Be3AlAsTe3 [P3m1]; HSE06 with spin-orbit coupling; calculated E_g 2.19 eV
Ca2DyTaO6 [Pc]; HSE06 (remark: 4f levels left out); calculated E_g 6.12 eV